Calculations on antipolar orthorhombic (Pbca) Hf0.5Zr0.5O2 with Er on 6.25% of the cation sites and compensating vacancies on 1.56% of the O sites (clamped to the polar phase's (001) plane at 0% biaxial strain, in its own lowest orientation, one quasi-random Hf15Zr15Er2O63 cell) with r²SCAN+rVV10 yield an effective coordination number of Er of 6.4, a mean bond length of Er of 2.250 Å, an effective coordination number of Hf of 6.8, a mean bond length of Hf of 2.136 Å, an effective coordination number of Zr of 6.7 and a mean bond length of Zr of 2.149 Å.